Computed values

Compound	System	Method	Remark	out-of-plane zero-field polarization of the structure at the film center, relative to cubic fluorite [μC/cm²]	D (mid-film) [μC/cm²]	Relative change in out-of-plane lattice spacing from bulk to film center at the same in-plane lattice [%]	Mean out-of-plane polar shift between the cation and anion sublattices in the bulk [Å]
short-circuited W(110)/Hf0.5Zr0.5O2(001)/W(110) capacitor with a polar Pca2_1 film	8-cation-layer monodomain film, cation-ordered, sharp interfaces, bcc W electrodes strained to the film lattice, 1/2 excess H per terminal cation at the top interface, P referenced to cubic fluorite and directed away from the top electrode	r²SCAN+rVV10	not checked against measurements	56.7	56.9	-0.2	0.29
short-circuited Ru(0001)/Hf0.5Zr0.5O2(111)/Ru(0001) capacitor with a polar Pca2_1 film	single-domain ordered-alloy slab with 6 cation planes, hexagonal close-packed ruthenium strained to match it, abrupt contacts, P = 0 for cubic fluorite, hydrogen excess of 1/2 per outermost cation at the top contact, P directed toward it	r²SCAN+rVV10	not checked against measurements	34.3	34.6	-0.1	0.17
a shorted capacitor of polar (Pca21) Hf0.5Zr0.5O2 (001) between Mo(110) electrodes	8 cation planes thick, ordered alloy, bcc Mo strained to fit the film, abrupt single-domain model, polarization counted from cubic fluorite, with Nb in place of all the outermost cations and 1/2 O added for each outermost cation at its top interface, polarized away from the top interface	r²SCAN+rVV10	not checked against measurements	48.6	47.0	0.1	0.29